DFT results

compound & symmetry & method & net magnetization [μB/atom] \\
\hline
TcPt4 & No. 166 & r2SCAN & 0.00 \\